Computed values

Compound; Case; Theory; Result
wurtzite Ga0.75Sc0.25N alloyed with Al at 25% of the cation sites; stress-free, one quasi-random Ga24Sc12Al12N48 cell; r²SCAN+rVV10; "mean Born effective charge of N (perpendicular to c) -2.74 e; mean Born effective charge of N (along c) -2.90 e"
wurtzite AlN co-doped with Mg (25% of cation sites) and Ti (25% of cation sites); stress-free, one quasi-random Al24Mg12Ti12N48 cell; r²SCAN+rVV10; "mean Born effective charge of N (perpendicular to c) -2.69 e; mean Born effective charge of N (along c) -2.85 e"
wurtzite Al0.67Sc0.33N alloyed with Gd at 2.08% of the cation sites; stress-free, one quasi-random Al31Sc16GdN48 cell; r²SCAN+rVV10; "mean Born effective charge of N (perpendicular to c) -2.78 e; mean Born effective charge of N (along c) -2.94 e"
wurtzite AlN co-doped with Mg (25% of cation sites) and Ta (12.5% of cation sites); (0001) film at -3% biaxial strain, one quasi-random Al30Mg12Ta6N48 cell; r²SCAN+rVV10; "mean Born effective charge of N (perpendicular to c) -2.57 e; mean Born effective charge of N (along c) -2.73 e"
wurtzite AlN with Li on 8.33% of the cation sites and Ti on 16.7% of the cation sites; stress-free, one quasi-random Al36Ti8Li4N48 cell; r²SCAN+rVV10; "mean Born effective charge of N (perpendicular to c) -2.64 e; mean Born effective charge of N (along c) -2.81 e"
wurtzite Al0.75Sc0.25N co-doped with Zn on 4.17% of cation sites and O on 4.17% of anion sites; stress-free, one quasi-random Al34Sc12Zn2N46O2 cell; r²SCAN+rVV10; "mean Born effective charge of N (perpendicular to c) -2.69 e; mean Born effective charge of N (along c) -2.84 e; mean Born effective charge of O (perpendicular to c) -2.40 e; mean Born effective charge of O (along c) -2.56 e"
wurtzite GaN co-doped with Mg (8.33% of cation sites) and Nb (4.17% of cation sites); stress-free, one quasi-random Ga42Mg4Nb2N48 cell; r²SCAN+rVV10; "mean Born effective charge of N (perpendicular to c) -2.65 e; mean Born effective charge of N (along c) -2.79 e"
wurtzite GaN with Ca on 8.33% of the cation sites and Ta on 4.17% of the cation sites; stress-free, one quasi-random Ga42Ca4Ta2N48 cell; r²SCAN+rVV10; "mean Born effective charge of N (perpendicular to c) -2.67 e; mean Born effective charge of N (along c) -2.81 e"
wurtzite Al0.75Sc0.25N alloyed with Y at 16.7% of the cation sites; (0001) film at -1% biaxial strain, one quasi-random Al28Sc12Y8N48 cell; r²SCAN+rVV10; "mean Born effective charge of N (perpendicular to c) -2.84 e; mean Born effective charge of N (along c) -2.97 e"
wurtzite GaN with Be on 12.5% of the cation sites and Ti on 12.5% of the cation sites; stress-free, one quasi-random Ga36Be6Ti6N48 cell; r²SCAN+rVV10; "mean Born effective charge of N (perpendicular to c) -2.69 e; mean Born effective charge of N (along c) -2.87 e"
wurtzite Al0.67Sc0.33N with Ge on 18.8% of the cation sites and compensating vacancies on 6.25% of the cation sites; stress-free, one quasi-random Al20Sc16Ge9N48 cell; r²SCAN+rVV10; "mean Born effective charge of N (perpendicular to c) -2.75 e; mean Born effective charge of N (along c) -2.91 e"
wurtzite GaN co-doped with Ca (12.5% of cation sites) and Ti (12.5% of cation sites); stress-free, one quasi-random Ga36Ca6Ti6N48 cell; r²SCAN+rVV10; "mean Born effective charge of N (perpendicular to c) -2.75 e; mean Born effective charge of N (along c) -2.88 e"
wurtzite AlN co-doped with Be (16.7% of cation sites) and Ti (16.7% of cation sites); stress-free, one quasi-random Al32Be8Ti8N48 cell; r²SCAN+rVV10; "mean Born effective charge of N (perpendicular to c) -2.65 e; mean Born effective charge of N (along c) -2.87 e"
wurtzite AlN with Mg on 12.5% of the cation sites and Mo on 4.17% of the cation sites; stress-free, one quasi-random Al40Mg6Mo2N48 cell; r²SCAN+rVV10; "mean Born effective charge of N (perpendicular to c) -2.52 e; mean Born effective charge of N (along c) -2.73 e"
wurtzite Al0.75Sc0.25N with B on 8.33% of the cation sites; (0001) film at -3% biaxial strain, one quasi-random Al32Sc12B4N48 cell; r²SCAN+rVV10; "mean Born effective charge of N (perpendicular to c) -2.70 e; mean Born effective charge of N (along c) -2.85 e"